{"formula": "ZnSe", "sg": "P42/mnm", "case": "(110) surface, 12.1 Å film", "xc": "Stillinger-Weber (force field)", "remark": "doubtful: the cell's symmetry or starting geometry may have kept it from a lower structure", "surface energy [J/m²]": 0.9, "measured": "ZnSe (F-43m): surface energy = 0.6 J/m² ((110) face, fracture energy, fracture experiments)"}